ReSeO6 (P6/mmm), at 3 GPa / LDA / relative volume variation -2.281 %